First-principles data

Pt(111) (Fm-3m)/Te4O9(0001) (R-3) junction
functional: r2SCAN+rVV10
remark: this method failed a lab check: work of separation
interfacial work of separation: 0.986 J/m2

Mo(100) (Im-3m)/MnF2(100) (P42/mnm) junction
functional: r2SCAN+rVV10
remark: this method failed a lab check: work of separation
interfacial work of separation: 1.55 J/m2